Crystal & Space group & System & Method & Result \\
\hline
bixbyite In2O3 & Ia-3 & Mn on In's site, C2-symmetric In site, charge +2, 2 unpaired electrons & HSE06 & distance from Mn to O (the 2 nearest O) 1.87 Å; stretching force constant between Mn and O (the 2 nearest O) 4.8 eV/Å²; distance from Mn to O (the 3rd to 4th nearest O) 1.89 Å; stretching force constant between Mn and O (the 3rd to 4th nearest O) 3.2 eV/Å²; distance from Mn to O (the 5th to 6th nearest O) 2.04 Å; stretching force constant between Mn and O (the 5th to 6th nearest O) 2.2 eV/Å² \\
α-Ga2O3 & R-3c & Mn on Ga's site, charge +1, 3 unpaired electrons & PBEsol & distance from Mn to O (the 3 nearest O) 1.88 Å; stretching force constant between Mn and O (the 3 nearest O) 7.0 eV/Å²; distance from Mn to O (the 4th to 6th nearest O) 1.96 Å; stretching force constant between Mn and O (the 4th to 6th nearest O) 4.3 eV/Å² \\